Calculated properties

At the PBEsol+DMFT level, tetragonal Fe7Pd (I4/mmm) shows a computed bandgap energy of 0.00 eV.
According to r²SCAN, tetragonal Gd2BiO2 (I4/mmm) (-2% (001) biaxial strain) has a magnetic moment per atom of 2.80 Bohr magnetons per atom.
According to r²SCAN, Ca2HgO2I2 (C2/m) (on the lattice of Ca2HgO2Br2) has a reciprocal of the direction-averaged inverse hole effective mass of 0.520 m_e.
At the r²SCAN+D3(BJ) level, trigonal ordered Hf0.2Ti0.8S2 (P-3m1) (+3% (0001) biaxial strain) shows a (0001) out-of-plane strain of -1.375 %.